DFT results

Within HSE06 (relaxed in HSE06), oxygen interstitial (O_i) in low-density amorphous InGaZnO$_{4}$, density 5.53 g/cc (where, in charge state 0, a peroxide bond joins an O lying 1.96 Å from Zn and 2.13 Å from In to an O lying 2.18, 2.24 and 2.33 Å from three In atoms) (remark: a learned potential made the glass; not checked against measurements, and a related check on crystals missed; the RPA puts such levels lower in energy; one site in one model; includes a lasting rearrangement of the glass) is found to have an E$_{c}$ − ε(0/2-) of 0.95 eV. Within LDA, AlN (wurtzite), Zn content 8.33% and Zr content 8.33% of cation sites (Al$_{40}$Zn$_{4}$Zr$_{4}$N$_{48}$ SQS (one configuration), (0001) film strained biaxially by -1%, homogeneous +P to -P or reverse switching through the layered hexagonal structure) (remark: the same calculation in r2SCAN+rVV10 missed its lab check; real films switch at far lower fields) is found to have an intrinsic coercive field from max. dE/dP along the path, forward switching of 33.4 MV/cm and an intrinsic E$_{c}$ from the steepest slope of the path (backward) of 33.7 MV/cm. Within HSE06, a pair made of a Sc substitutional on Al and a vacant N site in wurtzite AlN (P6$_{3}$mc) (charge +2, spin 1/2, about Cs symmetry, nucleus: N with 4 Al at 1.84 to 1.92 Å, 3.65 Å from the atom with the most spin, mean of 2 alike) is found to have a N$_{p}$↑ − N$_{p}$↓ in the atom's PAW sphere of 0.026 electrons. Within HSE06 ΔSCF on r2SCAN+rVV10 geometries, a Cl atom (in BCl2; bonded to B; one of 2 alike) of reacted BCl3 (split into BCl2 (on N) and Cl (on Si)) on bare β-Si$_{3}$N$_{4}$ (10$\bar{1}$0) surface (coverage 0.76 × 10¹⁴ cm⁻²) (remark: not checked against measurements; other products may be lower) is found to have a Cl 2p3/2 binding energy minus that of Cl bonded to B in gaseous BCl$_{3}$ of -1.50 eV. a free-standing (0001) film of 6 cation layers cut from wurtzite (P63mc) ZnO (2×2 cell, with 1 × (O²⁻ added on the positive face and O²⁻ taken off on the negative face) per 36 Å² cell) was studied in r2SCAN+rVV10 (remark: not checked against measurements), where its polar displacement at the film center normalized to the bulk value (along the bulk polar direction) equals 102 %, its modulus of the in-plane polar displacement u$_{IP}$ (cations relative to anions, slab centre) equals 0.001 Å and its out-of-plane cation displacement relative to the anions at the slab centre (towards the positive face) equals 0.640 Å. Ir(100) with one Ir atom 3.8 Å below the surface replaced by H (H at the vacancy edge, cost of creating the vacancy included) was studied in BEEF-vdW on rescaled rev-vdW-DF2 geometries (remark: the same calculation in rev-vdW-DF2 missed its lab check on pure metals; the real surface reconstructs, unlike this one), where its E$_{f}$(H_Ir) with μ_H = ½ E(H$_{2}$, g) and μ_Ir from bulk Ir equals 2.19 eV. A Zn atom (bonded to 4 O; 2.76 Å from the defect) at an O vacancy holding one H (charge +1; as H on metal; the missing O was bonded to 1 In and 2 Ga; nearest metals Ga at 1.8 Å, In at 2.3 Å, Zn at 2.8 Å, Zn at 2.8 Å and Zn at 3.1 Å) in amorphous indium gallium zinc oxide with an atomic ratio of In:Ga:Zn = 1:2:1 was studied in HSE06 on r2SCAN geometries (remark: such values missed their lab check; a learned potential made the glass), where its nuclear quadrupole coupling constant C_Q of ⁶⁷Zn equals -16.5 MHz. the reaction Cu(hfac)(cod)* → Cu(CF3C(O)CC(CF3)O)(cod)* + H* on Al/Cu-terminated η2-CuAl(001) (axes b < c < a) (cod: 1,5-cyclooctadiene, hfac: hexafluoroacetylacetonate) was studied in harmonic transition-state theory on RPBE//rev-vdW-DF2 (remark: it probably has a faster way to split), where its base-10 logarithm of the per-site reverse rate constant in s⁻¹ at 300 °C and unit coverages equals -5.5 and its log10 of the fraction of gas-phase collisions with the surface that lead to reaction at 300 °C equals -19.3. A periodically ordered alloy containing 1 Al_Ru per 16 Ru lattice sites in Ru (P6$_{3}$/mmc) (P$\bar{6}$m2 Ru$_{15}$Al simulation cell, zero net charge) was studied in r²SCAN (remark: good to about 1 Å³), where its misfit volume per Al solute atom with respect to the pure host equals 0.7 Å^3. the post-reaction complex for the gas-phase ligand metathesis Hf(CH$_{3}$)Cl$_{3}$ + Al(CH$_{3}$)$_{3}$ → Hf(CH$_{3}$)$_{2}$Cl$_{2}$ + Al(CH$_{3}$)$_{2}$Cl (in the singlet electronic state) was studied in ωB97X-D3(BJ), where its Al–Cl distance (bond formed in the reaction) equals 2.28 Å and its Al-Cl MBO (bond formed on reaction) equals 0.63. Within r2SCAN+rVV10, the band of the bend of OH bonded to Si (mixed with the Si-O stretch of OH bonded to Si; motion of the slab's own bonds; the lower in wavenumber of 2 such; one mode per cell) at the reacting site after the step O-Ru(C5H5)* + H2O → O-Ru(OH)* + CpH (earlier: RuCp2 binds at O-H and loses Cp as CpH) on Q³ α-cristobalite SiO$_{2}$(101) surface (4.9 SiOH nm⁻²) (lateral cell size 1.6 nm²) (remark: such values missed their lab check in r2SCAN+rVV10; the product may have lower forms) is found to have a harmonic vibrational frequency of 892 cm^-1. An O atom (bonded to 3 In and 1 Ga; 3.15 Å from the defect) at an O vacancy holding two H (charge +2; as one H on metal and a hydroxyl; the missing O was bonded to 1 In, 1 Ga and 1 Zn; nearest metals Ga at 1.7 Å, In at 2.3 Å, Zn at 2.4 Å, In at 3.3 Å and Zn at 3.4 Å) in amorphous indium gallium zinc oxide with an atomic ratio of In:Ga:Zn = 2:1:2 was studied in LAK on r2SCAN geometries (remark: such values missed their lab check; a learned potential made the glass; the sign means little, as η is near 1), where its electric quadrupole coupling constant C_Q of the O-17 nucleus equals 3.32 MHz. Within r2SCAN-D4//ωB97X-D3(BJ), the reactant complex of the gas-phase reaction Ru(acac)2(CO) + cyclo[NHSiH2NHSiH2] → RuH(cyclo[NSiH2NHSiH2])(acac)2(CO) (singlet; second reactant: a molecular model of a silazane ring of two Si; surface modeled: silicon nitride; acac: acetylacetonate) (remark: not checked against measurements; a structure keeps a stray imaginary mode) is found to have an enthalpy change from the free reactants at 298 K of -113.0 kJ mol⁻¹. Within HSE06, a pair made of a Hf substitutional on Al and a Mg substitutional on Al in theta-Al$_{2}$O$_{3}$ (lowest-energy structure taken separately for each charge) (remark: the supercell may bias an open shell's anisotropy; not checked against measurements) is found to have a lowest principal value of the elastic dipole tensor for q = -1, E$_{F}$ = E$_{VBM}$ (positive = expansive) of 16.0 eV, a median eigenvalue of P$_{ij}$ for q = -1 and E$_{F}$ = E$_{v}$ (positive = lattice expansion) of 21.3 eV and a P$_{1}$ in the -1 charge state for E$_{F}$ = E$_{v}$ (elastic dipole principal values ordered P$_{1}$ ≥ P$_{2}$ ≥ P$_{3}$, positive for dilatation of the crystal) of 27.4 eV. Within RPBE + harmonic transition-state theory on rescaled r2SCAN geometries and vibrations, P$_\text{i}$ diffusion in Ta (Im$\bar{3}$m) (at 1 bar P2, assuming a dilute solution and no compound formation) (remark: not checked against measurements; beyond the dilute limit, so only a formal value) is found to have a base-10 logarithm of the permeability in atoms per meter per second at 100 °C of 9.6. A vanadium substitutional on Si in sinoite (Si$_{2}$N$_{2}$O) (charge 0, spin 1/2, about C1 symmetry, nucleus: V with 1 O at 1.75 Å and 3 N at 1.84 to 1.85 Å, part of the defect and with the most spin) was studied in r2SCAN on HSE06 geometries (remark: transition-metal guests' couplings missed their lab check; the orbital term is left out, and may be large), where its ⁵¹V anisotropic hyperfine coupling constant b (A$_{∥}$ = A$_{iso}$ + 2b) equals -85.7 MHz. Within LAK on r2SCAN geometries, substitutionally Ga-doped w-CdS (P6_3mc), Ga on 6.25% of the Cd sites, 1.2×10²¹ cm⁻³ (periodically arranged neutral impurities, cell dimensions from r2SCAN+rVV10 for the undoped crystal, no spin-orbit interaction) (remark: not checked against measurements) is found to have a ΔE$_{VBM}$ (doped minus undoped, host cores aligned) of -0.059 eV, an unfolded weight at the valence band edge E$_{v}$ of 87 %, a Ga contribution to the valence band maximum of 0.1 %, a CBM shift upon doping, with host-core alignment of -0.263 eV, a band-unfolding weight of the CBM state of 85 % and a fraction of the conduction band edge state on gallium of 13 %. interstitial Li in amorphous HfAl$_{2}$O$_{5}$ (charge: +1, configurational average over supercells) was studied in r²SCAN (remark: a learned potential made the glass), where its QTAIM charge of Li at the start of migration equals 0.90 e, its net spin moment at the start of migration equals 0.0 μ_B, its minimum Li–neighbour separation at the beginning of the migration path equals 1.86 Å and its strain energy of the glass in the initial state of migration equals 0.39 eV. A Si atom (bonded to H and 3 Cl, and to Al of the surface) of intact adsorbed SiHCl3 on pristine Al(111) (coverage 0.91 × 10¹⁴ cm⁻²) was studied in r2SCAN ΔSCF on r2SCAN+rVV10 geometries (remark: its lab check passed, but had no case like this; partly dissociated, with a bond stretched by over 18%; at best metastable, as a reacted form is lower), where its Si 2p3/2 binding energy (referenced to the Fermi level, calibrated to one measured line) equals 100.93 eV. Within r2SCAN on HSE06 geometries, an Os substitutional on Ti in tetragonal TiSrO$_{3}$ (I4/mcm) (charge +3, spin 1/2, about C1 symmetry, nucleus: Ti with 6 O at 1.86 to 2.11 Å, 4.0 Å from the atom with the most spin, mean of 2 alike) (remark: not checked against measurements; some of the distortion may be the host's own) is found to have a nuclear quadrupole coupling constant C$_{Q}$ of ⁴⁷Ti of 21.1 MHz. Within r²SCAN, an In atom (bonded to 5 O at 2.11 to 2.27 Å) in amorphous indium gallium zinc oxide with an atomic ratio of In:Ga:Zn = 3:2:1 (melt-quench model no. 7, without defects) (remark: such values missed their lab check, which had only other elements; a learned potential made the glass) is found to have a ¹¹⁵In NQCC (C_Q) of 176 MHz and an electric field gradient asymmetry parameter of 0.27. The etch step Br2(g) → Br (on a further Si) + Br (on a further Si), with the surface's Si-Si parted, and Si-H formed (the first reaction of Br2 near the Si-Si back bond of (*Si)SiBr3; once the site has reacted with 2 HBr) on H-terminated Si(100)-(2×1) (one H per dimer atom) (periodic slab with a lateral area of 1.18 nm²) was studied in HSE06-D3(BJ)//r2SCAN+rVV10 (remark: r2SCAN+rVV10 missed its lab check on barriers; another bond may react more easily; its electronic state is in doubt), where its reaction barrier measured from the adsorbed initial state equals 1.23 eV, its TS energy relative to isolated reactants equals 0.78 eV, its back-reaction barrier equals 1.60 eV and its overall forward barrier (maximum energy rise between any two states in reaction order) equals 1.23 eV. Within ωB97M-V//r2SCAN+rVV10, the ligand transfer F* + Htfac → tfac* + HF (tfac = trifluoroacetylacetonate), which hands tfac to a top Li atom (originally bonded to 5 F) on LiF(100) surface (lateral cell area of 1.18 nm²) (remark: not checked against measurements; the ligand ends on another atom) is found to have a ΔE (separated reactants → separated products) of 0.81 eV. Within r²SCAN, an In atom (bonded to 6 O; 4.00 Å from the defect) at interstitial H (charge -1; as a hydroxyl; nearest metals Zn at 2.6 Å, Ga at 2.7 Å, In at 2.7 Å, In at 2.7 Å and Zn at 3.1 Å) in amorphous indium gallium zinc oxide with an atomic ratio of In:Ga:Zn = 2:1:1 (remark: not checked against measurements; a learned potential made the glass; it may ionize in a larger cell; metals trap two of the electrons, and in HSE06 such forms are almost never as stable as charge +1; without the cell's charged background, about 0.2 eV higher per unit of positive charge; with the core hole its sign may differ) is found to have an In 1s XPS binding energy shift (initial-state approximation) referenced to the mean of all In sites in the defect-free film of 0.23 eV and an initial-state indium 1s core-electron binding energy minus that of the same atom without the defect of -0.04 eV.